Calculated properties

PBE0-D3(BJ)/SMD//B3LYP-D4 with no outer waters run on the aqueous conversion of [Hf(HO2)2(OH)2(H2O)2] (distorted pentagonal bipyramidal, singlet, ligand bound by 2 O and 1 OH, protonated at O and coordinated O) to [Hf(HO2)(O2)(OH)(H2O)2] (pentagonal bipyramidal, singlet, ligand bound by 3 O and 1 OH, protonated at coordinated O), balanced by liquid water; ligand, in any protonation state: peroxide (remark: not checked against measurements) finished: standard free energy change ΔG° at 25 °C = -13.0 kJ/mol
r2SCAN-D4/SMD//B3LYP-D4 with no outer waters run on aqueous conversion of [In(C4H5NO4)(H2O)4]⁺ (capped trigonal prismatic, singlet, ligand bound by 1 amine N and 2 carboxyl O) to [In(C4H5NO4)(H2O)3]⁺ (octahedral, singlet, ligand bound by 1 amine N and 2 carboxyl O), balanced by liquid water; ligand, in any protonation state: iminodiacetate (remark: not checked against measurements) finished: standard free energy change ΔG° at 25 °C = -0.1 kJ/mol
ωB97M-V/SMD//B3LYP-D4 with no outer waters run on the aqueous conversion of [TaO(OH)3(H2O)2] (distorted octahedral, singlet) to [Ta(OH)5] (trigonal bipyramidal, singlet), balanced by liquid water (remark: not checked against measurements) finished: standard free energy change ΔG° at 25 °C = 4.1 kJ/mol
PBE0-D3(BJ)/SMD//B3LYP-D4 with no outer waters run on reaction [SnCl₃(OH)₂(H₂O)]⁻ (octahedral, singlet) → [SnCl₃(OH)₂]⁻ (trigonal bipyramidal, singlet) in water, liquid water as the balancing species (remark: not checked against measurements) finished: standard free energy change ΔG° at 25 °C = -1.8 kJ/mol
ωB97M-V/SMD//B3LYP-D4 with no outer waters run on the aqueous conversion of [GaCl(H2O)5]²⁺ (octahedral, singlet) to [GaCl(H2O)4]²⁺ (trigonal bipyramidal, singlet), balanced by liquid water (remark: not checked against measurements) finished: standard free energy change ΔG° at 25 °C = 27.3 kJ/mol
LC-ωPBE-D3(BJ)/SMD//B3LYP-D4 with no outer waters run on the aqueous conversion of [Zn(CH2N5)(H2O)5]⁺ (octahedral, singlet, ligand bound by 1 ring N) to [Zn(CH2N5)(H2O)4]⁺ (trigonal bipyramidal, singlet, ligand bound by 1 ring N), balanced by liquid water; ligand, in any protonation state: 5-aminotetrazolate (remark: not checked against measurements) finished: standard free energy change ΔG° at 25 °C = 0.9 kJ/mol
LC-ωPBE-D3(BJ)/SMD//B3LYP-D4 with no outer waters run on aqueous conversion of [TiO(H2O)5]²⁺ (octahedral, singlet) to [TiO(H2O)6]²⁺ (pentagonal bipyramidal, singlet), liquid water as the balancing species (remark: not checked against measurements) finished: standard free energy change ΔG° at 25 °C = 39.4 kJ/mol
ωB97M-V/SMD//B3LYP-D4 with 12 explicit outer waters and a learned potential's vibrations run on the aqueous conversion of [Pb(C2H3N3)(H2O)5]²⁺ (pentagonal pyramidal, singlet, ligand bound by 1 ring N, protonated at ring N) to [Pb(C2H3N3)(H2O)4]²⁺ (square pyramidal, singlet, ligand bound by 1 ring N, protonated at ring N), balanced by liquid water; ligand, in any protonation state: 1,2,4-triazole (remark: not checked against measurements; unsure by about 10 kJ/mol) finished: standard free energy change ΔG° at 25 °C = 9.0 kJ/mol
ωB97M-V/SMD//B3LYP-D4 with 12 explicit outer waters and a learned potential's vibrations run on aqueous conversion of C4H4O4 (singlet, protonated at carboxyl O ×2) to C4H4O4 (singlet, closed by a hydrogen bond from an acidic OH to another of its oxygens, protonated at carboxyl O ×2), ligand, in any protonation state: maleate (remark: not checked against measurements; unsure by about 10 kJ/mol) finished: standard free energy change ΔG° at 25 °C = 19.0 kJ/mol
PBE0-D3(BJ)/SMD//B3LYP-D4 with no outer waters run on aqueous conversion of [Cu(NH2OH)(OH)(H2O)3]⁺ (square pyramidal, doublet, ligand bound by 1 amine N, protonated at O on N) to [Cu(NH2OH)(OH)(H2O)2]⁺ (square planar, doublet, ligand bound by 1 amine N, protonated at O on N), balanced by liquid water; ligand, in any protonation state: hydroxylamine (remark: not checked against measurements) finished: standard free energy change ΔG° at 25 °C = 7.7 kJ/mol
r2SCAN-D4/SMD//B3LYP-D4 with no outer waters run on aqueous conversion of [CrF2(H2O)3] (square pyramidal, quintet) to [CrF2(H2O)4] (octahedral, quintet), liquid water as the balancing species (remark: not checked against measurements) finished: standard free energy change ΔG° at 25 °C = 14.0 kJ/mol
ωB97M-V/SMD//B3LYP-D4 with 12 explicit outer waters and a learned potential's vibrations run on aqueous conversion of [Al(H2P2O7)(H2O)5]⁺ (octahedral, singlet, ligand bound by 1 phosphoryl O, protonated at phosphoryl O ×2) to [Al(H2P2O7)(H2O)4]⁺ (octahedral, singlet, ligand bound by 2 phosphoryl O, protonated at phosphoryl O ×2), balanced by liquid water; ligand, in any protonation state: pyrophosphate (remark: not checked against measurements; unsure by about 10 kJ/mol) finished: standard free energy change ΔG° at 25 °C = 3.0 kJ/mol
PBE0-D3(BJ)/SMD//B3LYP-D4 with no outer waters run on the aqueous conversion of [Fe(C2H7O7P2)(OH)(H2O)4]⁺ (octahedral, sextet, ligand bound by 1 phosphoryl O, protonated at alcohol O and phosphoryl O ×3) to [Fe(C2H6O7P2)(H2O)4]⁺ (octahedral, sextet, ligand bound by 2 phosphoryl O, protonated at alcohol O and phosphoryl O ×2), balanced by liquid water; ligand, in any protonation state: 1-hydroxyethane-1,1-diphosphonate (remark: not checked against measurements) finished: standard free energy change ΔG° at 25 °C = -15.0 kJ/mol
ωB97M-V/SMD//B3LYP-D4 with no outer waters run on aqueous conversion of [LaF(OH)(H2O)6]⁺ (distorted dodecahedral, singlet) to [LaF(OH)(H2O)4]⁺ (octahedral, singlet), liquid water as the balancing species (remark: not checked against measurements) finished: standard free energy change ΔG° at 25 °C = -11.4 kJ/mol
r2SCAN-D4/SMD//B3LYP-D4 with no outer waters run on aqueous conversion of [In(NH3)2(H2O)4]³⁺ (octahedral, singlet) to [In(NH3)2(H2O)5]³⁺ (pentagonal bipyramidal, singlet), liquid water as the balancing species (remark: not checked against measurements) finished: standard free energy change ΔG° at 25 °C = 7.7 kJ/mol
PBE0-D3(BJ)/SMD//B3LYP-D4 with no outer waters run on the aqueous conversion of [Cu(C3H4N2)(OH)(H2O)3]⁺ (square pyramidal, doublet, ligand bound by 1 ring N, protonated at ring N) to [Cu(C3H4N2)(OH)(H2O)2]⁺ (square planar, doublet, ligand bound by 1 ring N, protonated at ring N), balanced by liquid water; ligand, in any protonation state: pyrazole (remark: not checked against measurements) finished: standard free energy change ΔG° at 25 °C = 2.8 kJ/mol
LC-ωPBE-D3(BJ)/SMD//B3LYP-D4 with no outer waters run on aqueous conversion of [Sb(C4H3O6)(OH)]⁻ (distorted trigonal pyramidal, singlet, ligand bound by 1 alcohol O and 1 carboxyl O, protonated at alcohol O) to [Sb(C4H2O6)(H2O)]⁻ (seesaw, singlet, ligand bound by 2 alcohol O and 1 carboxyl O), balanced by liquid water; ligand, in any protonation state: L-tartrate (remark: not checked against measurements) finished: standard free energy change ΔG° at 25 °C = 8.1 kJ/mol
ωB97M-V/SMD//B3LYP-D4 with no outer waters run on aqueous conversion of [Ca(OH)(H2O)6]⁺ (capped trigonal prismatic, singlet) to [Ca(OH)(H2O)5]⁺ (octahedral, singlet), liquid water as the balancing species (remark: not checked against measurements) finished: standard free energy change ΔG° at 25 °C = -6.0 kJ/mol
r2SCAN-D4/SMD//B3LYP-D4 with no outer waters run on aqueous conversion of [MoF(OH)5]²⁻ (octahedral, triplet) to [MoOF(OH)3]²⁻ (trigonal bipyramidal, singlet), liquid water as the balancing species (remark: not checked against measurements) finished: standard free energy change ΔG° at 25 °C = 42.2 kJ/mol
LC-ωPBE-D3(BJ)/SMD//B3LYP-D4 with no outer waters run on the aqueous conversion of [SiF(OH)4]⁻ (trigonal bipyramidal, singlet) to [SiOF(OH)2]⁻ (tetrahedral, singlet), balanced by liquid water (remark: not checked against measurements) finished: standard free energy change ΔG° at 25 °C = 4.6 kJ/mol
LC-ωPBE-D3(BJ)/SMD//B3LYP-D4 with no outer waters run on aqueous conversion of [Ta(C5HF6O2)(OH)4] (distorted octahedral, singlet, ligand bound by 2 carbonyl O) to [Ta(C5HF6O2)(OH)4(H2O)] (octahedral, singlet, ligand bound by 1 carbonyl O), balanced by liquid water; ligand, in any protonation state: hexafluoroacetylacetonate (remark: not checked against measurements) finished: standard free energy change ΔG° at 25 °C = 26.8 kJ/mol
LC-ωPBE-D3(BJ)/SMD//B3LYP-D4 with no outer waters run on aqueous conversion of [Ti(CH3O3S)(OH)3(H2O)2] (distorted octahedral, singlet, ligand bound by 1 sulfuryl O) to [Ti(CH3O3S)(OH)3(H2O)] (trigonal bipyramidal, singlet, ligand bound by 1 sulfuryl O), balanced by liquid water; ligand, in any protonation state: methanesulfonate (remark: not checked against measurements) finished: standard free energy change ΔG° at 25 °C = 9.8 kJ/mol
LC-ωPBE-D3(BJ)/SMD//B3LYP-D4 with no outer waters run on aqueous conversion of [Hf(C2H5O2)(OH)3(H2O)] (distorted octahedral, singlet, ligand bound by 1 alcohol O and 1 alcohol OH, protonated at coordinated alcohol O) to [Hf(C2H6O2)(OH)4(H2O)] (octahedral, singlet, ligand bound by 1 alcohol OH, protonated at alcohol O and coordinated alcohol O), balanced by liquid water; ligand, in any protonation state: ethylene glycol (remark: not checked against measurements) finished: standard free energy change ΔG° at 25 °C = 15.9 kJ/mol
PBE0-D3(BJ)/SMD//B3LYP-D4 with no outer waters run on aqueous conversion of [Y(OH)3(H2O)4] (capped octahedral, singlet) to [Y(OH)3(H2O)2] (trigonal bipyramidal, singlet), liquid water as the balancing species (remark: not checked against measurements) finished: standard free energy change ΔG° at 25 °C = -11.6 kJ/mol